Calculations on Cu2HgGeTe2Se2 (No. 5) with HSE06 hybrid DFT yield a computed smallest direct band-gap energy E_g,dir of 0.42 eV.
With HSE06 hybrid DFT, we obtain for TiGeO4 (I41md) a computed smallest direct band-gap energy E_g,dir of 3.20 eV, a computed band gap in the presence of spin-orbit coupling of 3.20 eV, a ρ of 5.21 g cm⁻³ and an energy above the lowest-energy combination of other phases of 58 meV/atom.
Calculations on Ca2P2O7·H2O (No. 14) with HSE06 hybrid DFT yield a computed smallest direct band-gap energy E_g,dir of 7.16 eV.
With HSE06 hybrid DFT, we obtain for Mg9Zn2O10(OH)F (No. 166) a computed smallest direct band-gap energy E_g,dir of 4.38 eV.
With r2SCAN meta-GGA, we obtain for ZnTiRuO6 (No. 65) a computed smallest direct band-gap energy E_g,dir of 0.24 eV.
Calculations on tritin tetraoxide (No. 60) with HSE06 hybrid DFT yield a computed smallest direct band-gap energy E_g,dir of 2.48 eV and a computed band gap in the presence of spin-orbit coupling of 2.37 eV. When Sn3O4 (phase not stated) is measured, the band gap is 2.9 eV (approximate value).
Calculations on Na3Li3Sb2 (P3m1) with HSE06 hybrid DFT yield a computed smallest direct band-gap energy E_g,dir of 1.54 eV.
Calculations on K3AlTe3 (No. 14) with HSE06 hybrid DFT yield a computed smallest direct band-gap energy E_g,dir of 3.30 eV and a computed band gap in the presence of spin-orbit coupling of 3.08 eV.
Calculations on Li8Ge2TeSe7 (No. 6) with HSE06 hybrid DFT yield a computed smallest direct band-gap energy E_g,dir of 2.67 eV and a computed band gap in the presence of spin-orbit coupling of 2.54 eV.
With HSE06+D3, we obtain for Pb2UO5 (No. 61) a computed smallest direct band-gap energy E_g,dir of 3.14 eV and a ρ of 9.17 g cm⁻³.
With HSE06 hybrid DFT, we obtain for BiAlSe3 (No. 40) a computed smallest direct band-gap energy E_g,dir of 2.48 eV.
Calculations on Cs2AgCl3 (No. 62) with HSE06 hybrid DFT yield a computed smallest direct band-gap energy E_g,dir of 4.56 eV.
Calculations on CaCuO2 (P4/mmm) with HSE06 hybrid DFT yield a computed smallest direct band-gap energy E_g,dir of 3.08 eV, a ρ of 4.79 g cm⁻³ and an energy above the lowest-energy combination of other phases of 15 meV/atom.
Calculations on LiAlN (No. 164) with HSE06 hybrid DFT yield a computed smallest direct band-gap energy E_g,dir of 1.79 eV.
Calculations on LiCo4AlO8 (No. 216) with HSE06 hybrid DFT yield a computed smallest direct band-gap energy E_g,dir of 4.03 eV, a ρ of 5.33 g cm⁻³ and an energy above the lowest-energy combination of other phases of 4 meV/atom.
Calculations on KLaSiO4 (No. 62) with r2SCAN meta-GGA yield a computed smallest direct band-gap energy E_g,dir of 5.15 eV.
Calculations on BaAg2SiTe4 (No. 121) with HSEsol yield a computed smallest direct band-gap energy E_g,dir of 0.59 eV, a computed band gap in the presence of spin-orbit coupling of 0.61 eV, a ρ of 5.96 g cm⁻³ and an energy above the lowest-energy combination of other phases of 6 meV/atom.
Calculations on Na2ZrTeO6 (R3) with HSE06 hybrid DFT yield a computed smallest direct band-gap energy E_g,dir of 4.86 eV and a computed band gap in the presence of spin-orbit coupling of 4.73 eV.
With r2SCAN meta-GGA, we obtain for KCdVO4 (No. 63) a computed smallest direct band-gap energy E_g,dir of 3.67 eV.
Calculations on Ge2As2Te5 (P-3m1) with HSE06 hybrid DFT yield a computed smallest direct band-gap energy E_g,dir of 0.53 eV and a computed band gap in the presence of spin-orbit coupling of 0.23 eV.
With r2SCAN+U, we obtain for V2Mo3O12 (No. 18) a computed smallest direct band-gap energy E_g,dir of 0.89 eV.
Calculations on Cs2LiPO4 (No. 216) with HSE06 hybrid DFT yield a computed smallest direct band-gap energy E_g,dir of 6.82 eV.
Calculations on Cs2Ag2SnTe2S2 (C2/c) with r2SCAN+rVV10 yield a computed smallest direct band-gap energy E_g,dir of 1.69 eV.
Calculations on W2MoTe6 (Cmcm) with HSE06 hybrid DFT yield a computed smallest direct band-gap energy E_g,dir of 1.37 eV and a computed band gap in the presence of spin-orbit coupling of 0.96 eV.
Calculations on Mg9Zn8Mn8O25 (No. 139) with HSE06 hybrid DFT yield a computed smallest direct band-gap energy E_g,dir of 2.68 eV.
With HSE06 hybrid DFT, we obtain for HoZnPO (P63mc) (remark: 4f levels left out) a computed smallest direct band-gap energy E_g,dir of 1.62 eV.
Calculations on Li4Zn2GaSbS8 (No. 1) with HSE06 hybrid DFT yield a computed smallest direct band-gap energy E_g,dir of 2.56 eV.
Calculations on boron monoselenide (No. 164) with HSE06 hybrid DFT yield a computed smallest direct band-gap energy E_g,dir of 4.17 eV, a computed band gap in the presence of spin-orbit coupling of 3.38 eV, a ρ of 3.96 g cm⁻³ and an energy above the lowest-energy combination of other phases of 20 meV/atom.
Calculations on CsK2B6O10Br (No. 8) with PBE0 yield a computed smallest direct band-gap energy E_g,dir of 7.20 eV, a computed band gap in the presence of spin-orbit coupling of 7.13 eV and a ρ of 3.13 g cm⁻³.
Calculations on TlRhGeSeS3 (No. 148) with HSE06 hybrid DFT yield a computed smallest direct band-gap energy E_g,dir of 1.66 eV and a computed band gap in the presence of spin-orbit coupling of 1.49 eV.
Calculations on SrAu2SiS4 (No. 23) with r2SCAN meta-GGA yield a computed smallest direct band-gap energy E_g,dir of 2.07 eV.
Calculations on dicesium oxalate (No. 55) with HSE06 hybrid DFT yield a computed smallest direct band-gap energy E_g,dir of 4.96 eV and a computed band gap in the presence of spin-orbit coupling of 4.86 eV.